Calculated properties

crystal	space group	case	method	result
Al2SiSe	I-42d	(211) surface	r2SCAN+rVV10	specific surface energy 0.97 J m-2
Mg₂Cd₃Se₅	I4̄m2	-	r2SCAN+rVV10	shear elastic modulus 15 GPa; Young's modulus 42 GPa